When WMoSe2Te2 in C2/m, monoclinic is calculated with SevenNet-l3i5+D3(BJ) (machine-learned potential), the cell volume per atom is 22 Å^3/atom.
When the (001) surface of MgInBr3 in Pnma (7.6 Å film) is calculated with DFT (LDA) (remark: doubtful: it includes the strain energy of another functional's geometry), the surface energy γ is 0.2 J/m^2.
When C substituting for Ga (5-fold site) in Ga2GeO5 in Pnnm (1 in 8) is calculated with TASK (remark: doubtful), the total magnetic moment per cell is 0.500 μ_B and the maximum atom-resolved spin moment is 0.200 μ_B.
When ordered Cs2As0.5P2.5 in Cm, monoclinic is calculated with PBE0, the calculated band-gap energy is 2.1 eV.
We ran SevenNet-l3i5 (machine-learned potential) on PdNi2Si4 in R-3m and found that its polycrystalline shear modulus in the Voigt-Reuss-Hill approximation is 26.65 GPa, its Hill-averaged Young's modulus is 75.58 GPa, its elastic modulus C11 is 175.8 GPa, its elastic modulus C12 is 147.9 GPa, its elastic modulus C13 is 123.3 GPa and its elastic modulus C33 is 246.6 GPa.
When a (110) slab of calcium indium arsenide (CaInAs) in P4/nmm, tetragonal (11.7-Å-thick slab) is calculated with r2SCAN+SOC, the electronic DOS in a window of about ±0.2 eV centered on the Fermi energy is 0.242 states/eV per atom.
We ran optB86b-vdW on a neutral Al-on-Nb antisite in MgNbRuAl in F-43m (32-atom cell) and found that its maximum atom-resolved spin moment is 0.001 μ_B.
When a neutral I monovacancy (site 2 of 2) in sodium thallium bismuth iodide (Na2TlBiI6) in R3, rhombohedral (30 atoms/cell) is calculated with DFT-r2SCAN, the average outward displacement of the defect's nearest neighbors is -0.236 Å.
When MgZn3Se2TeS in Cm is calculated with DFT-r2SCAN, the cell volume per atom is 24 Å^3/atom.
When a (100) slab of yttrium cobalt aluminum carbide (YCo2AlC) in Cmcm, orthorhombic (7.6-Å-thick slab) is calculated with PET-OMat-S (machine-learned potential), the surface energy γ is 1.8 J/m^2.
We ran PET-MAD-S 1.6 (machine-learned potential) on Ag2HgSiSe4 in Pmn21, orthorhombic and found that its cell volume per atom is 26 Å^3/atom.
When Mg6SeSTe4 in Cm is calculated with DFT-HSE06, the cell volume per atom is 30 Å^3/atom.